Computed values

PtCa4 (space group No. 221), constrained to the Ca4Ni lattice
functional: SCAN+rVV10
density of states N(E) averaged over approximately EF ± 0.2 eV: 0.618 states/eV per atom

Ti2TaHfN2 (space group No. 6)
functional: r2SCAN
heat of formation: -1.30 eV per atom

AuCa2 (space group No. 64), -0.5% axial strain in the [100] direction
functional: HISS
remark: without LO-TO splitting
ω_max(Γ): 175 cm^-1

Ge3SeTe2 (space group No. 156)
functional: LDA
B0: 48 GPa